DFT (r2SCAN) predicts that Cu-site Nb in amorphous Cu50Ta50 (mean over sites) (remark: not checked against measurements; a learned potential made the glass; only 1 site gave a value; sites were chosen for an easy hop of the host's atom) has a binding energy to a neighboring Cu vacancy (positive = attractive) of -0.18 eV and an energy barrier for hopping into an adjacent Cu vacancy of 0.63 eV.